Simulation summary

With r2SCAN, we obtain for Mo2PtRh (P4/mmm, tetragonal) a mean density of states in a window of roughly ±0.2 eV centred on E_F of 0.650 states/eV per atom, a Fermi-surface average of v_F of 4.979 10⁵ m/s, a polarization-averaged intraband plasma energy of 6.621 eV, a Drude plasma frequency for light polarized in the basal plane of 7.111 eV, a Drude plasma energy ħω_p along the c axis of 5.513 eV and a (ρλ)_avg over directions of 7.790 10⁻¹⁶ Ω m².